Computed values

SrNiSi [P2₁/c] was studied in r2SCAN, where its magnitude of e²qQ/h at the Ni site equals 8.83 MHz, its highest NQR transition frequency for Ni equals 4.63 MHz, its principal component of the electric field gradient at the silicon site equals -4.36 ×10²¹ V/m² and its Si quadrupolar asymmetry parameter ηQ equals 0.77.
Within r²SCAN+U, TaVMoO6 [P-31c] is found to have a Fermi-level density of states of 0.031 per eV per atom.
Within r²SCAN+rVV10, C₈H₈Cl₂CuN₄O₈ [C2/c] is found to have a net magnetization of 0.00 μ_B/atom.
SrCaGeS₄ [P2₁/m] was studied in r²SCAN shifted to the HSE06 gap, where its direct-transition absorption onset at α = 1 × 10⁴ cm⁻¹ equals 3.66 eV, its calculated offset of the absorption onset above the band gap equals 0.27 eV, its direct-transition absorption onset at α = 10 × 10⁴ cm⁻¹ equals 4.54 eV, its α_direct at λ = 589 nm equals 0.00 per μm and its limiting efficiency of a 0.5-micrometre-thick solar cell based on the direct absorption spectrum equals 0.6 %.
La₄Au₉Al₁₃ [P-6m2] was studied in r2SCAN, where its avg. Bader vol. (La) equals 22.2 Å³, its avg. Bader vol. (Au) equals 33.3 Å³ and its avg. Bader vol. (Al) equals 9.3 Å³.
Within r²SCAN+U+rVV10, NiHI₃ [P-1] is found to have a principal component of the electric field gradient at the nickel site of 2.31 ×10²¹ V/m², a Ni quadrupolar asymmetry parameter ηQ of 0.33, a magnitude of e²qQ/h at the Ni site of 9.06 MHz, a highest NQR transition frequency for Ni of 4.61 MHz, a principal component of the electric field gradient at the hydrogen site of 1.07 ×10²¹ V/m² and a H quadrupolar asymmetry parameter ηQ of 0.04.
Ti3Co2Sn3 [P-62m] was studied in r2SCAN, where its average volume per atom equals 16.9 Å³ per atom.
Within r²SCAN+rVV10, La₃Bi₇ [Cmmm] is found to have a reflectance (λ = 450 nm) of 62 %, a reflectance (λ = 550 nm) of 59 %, a reflectance (λ = 633 nm) of 60 % and a reflectance (λ = 650 nm) of 61 %.
Within r2SCAN, V₃Rh₅ [Amm2] is found to have a shear modulus G of 117 GPa, a Young's modulus of 303 GPa, a Poisson ratio of 0.30, a ρ of 10.3 g/cm^3, a modulus of hydrostatic compression of 253 GPa and a universal elastic anisotropy (AU) of 0.22.
Li8ThO6 [R-3] was studied in r2SCAN, where its magnitude of e²qQ/h at the O site equals 1.64 MHz and its highest NQR transition frequency for O equals 0.486 MHz.
Within r²SCAN+rVV10, Na₂AuSb [Cmcm] is found to have a magnitude of e²qQ/h at the Sb site of 185 MHz and a highest NQR transition frequency for Sb of 54.6 MHz.
Within r2SCAN, Y3Mg3Rh2Ga [P-62m] is found to have a shear modulus G of 24.6 GPa, a Young's modulus of 66.5 GPa, a Poisson ratio of 0.35, a ρ of 5.36 g/cm^3, a modulus of hydrostatic compression of 75.6 GPa and a universal elastic anisotropy (AU) of 1.7.
Within r²SCAN + SOC, NaLi₂Sc₃S₆ [C2/m] is found to have a VB spin splitting of 0.00 meV, a valence-band spin-splitting strength αv of 0.00 eV Å, a conduction-band spin splitting of 0.00 meV and a coefficient α of the linear-in-k spin splitting in the conduction band of 0.00 eV Å.
SrCu3Ga2 [P6/mmm] was studied in r2SCAN, where its principal component of the electric field gradient at the strontium site equals 1.39 ×10²¹ V/m², its Sr quadrupolar asymmetry parameter ηQ equals 0.00, its magnitude of e²qQ/h at the Sr site equals 10.3 MHz, its highest NQR transition frequency for Sr equals 1.71 MHz, its principal component of the electric field gradient at the copper site equals 0.93 ×10²¹ V/m² and its Cu quadrupolar asymmetry parameter ηQ equals 0.35.
V₂MoAu [P4/nmm] was studied in r2SCAN, where its reflectance (λ = 450 nm) equals 59 %, its reflectance (λ = 550 nm) equals 62 %, its reflectance (λ = 633 nm) equals 67 % and its reflectance (λ = 650 nm) equals 67 %.
Within HSE06, RbK₂AsCl₆ [R3] is found to have a calculated band-gap energy of 4.55 eV.